Computed values

non-crystalline InGaZnO4, In atom (bonded to 6 O at 2.10 to 2.27 Å), defect-free, melt-quenched sample 8 by HSE06 on r2SCAN geometries (remark: such values missed their lab check, which had only other elements; a learned potential made the glass; the sign means little, as η is near 1) -> quadrupole coupling C_Q of ¹¹⁵In -156 MHz